Computed values

At the PET-OMat-S (machine-learned potential) level, TiCo2Hg [Fm-3m] shows a heat of formation of 0.01 eV atom⁻¹.
According to LDA, ScB3N4 [Pmm2] (remark: doubtful: it includes the strain energy of another functional's geometry) has a heat of formation of -0.93 eV atom⁻¹.
According to PBEsol, HfVN2 [P-6m2] (remark: doubtful: it includes the strain energy of another functional's geometry) has a heat of formation of -1.64 eV atom⁻¹.
At the LDA level, MnTaO2Se2 [Cmmm] (remark: doubtful: it includes the strain energy of another functional's geometry) shows a heat of formation of -1.47 eV atom⁻¹.